Simulation summary

fluorinated (0001) surface of α-Al₂O₃, with 5.1 terminal and 5.1 bridging F per nm², recoil ejection of AlF2 from the surface, 14.82 eV outward normal kick, whole AlF₂ moiety with shared ligands, anchored by 2 Al-O and 2 F-Al bonds, Al 1.61 Å below the highest atom, 1.37 nm² cell, 0 K, 1 trajectory by r²SCAN molecular dynamics => upward displacement of the AlF₂ after 91.7 fs 3.50 Å